{"compound": "Mn4CoIr7", "space_group": "C2", "method": "r2SCAN", "remark": "not the ground state", "mean density of states in a window of roughly ±0.4 eV centred on EF [states/eV per atom]": 0.970, "spin polarization near EF [%]": -3.21, "maximum spin magnetic moment on a single atom [μ_B]": 3.123}
{"compound": "PbTl2Se2O8", "space_group": "R-3m, No. 166", "method": "PBEsol", "remark": "without LO-TO splitting", "highest phonon wavenumber at q = 0 (without LO–TO splitting) [1/cm]": 842}
{"compound": "MoWRu2Co4", "space_group": "Amm2, No. 38", "method": "PBEsol", "atomic volume [Å³ per atom]": 12}
{"compound": "Sr3TiAl2O9", "space_group": "P-3m1", "system": "+2% uniaxial strain along [0001]", "method": "PBEsol", "mean density of states in a window of roughly ±0.4 eV centred on EF [states/eV per atom]": 0.559, "ΔE vs. the undeformed cell [meV/atom]": 3.271, "uniaxial stress σ (positive in tension) [GPa]": 4.884}
{"compound": "rutile VO2", "space_group": "P42/mnm", "method": "PBEsol+SOC", "mean density of states in a window of roughly ±0.2 eV centred on EF [states/eV per atom]": 0.514, "maximum spin magnetic moment on a single atom [μ_B]": 1.031, "largest absolute orbital contribution to an atom's magnetic moment [μ_B]": 0.023}
{"compound": "MnFe5Ga4", "space_group": "P4/mmm", "method": "HISS", "remark": "doubtful: it relaxed to a cell whose proportions differ from the given one's by over 8%", "atomic volume [Å³ per atom]": 14}
{"compound": "SnRe2S5Te", "space_group": "P3m1", "method": "SevenNet-0 (machine-learned potential)", "remark": "doubtful: it includes the strain energy of another functional's geometry", "ΔEf [eV atom⁻¹]": -0.1}
{"compound": "Sn3HfO8", "space_group": "C222, No. 21", "method": "HSE06", "computed band gap Eg [eV]": 4.3}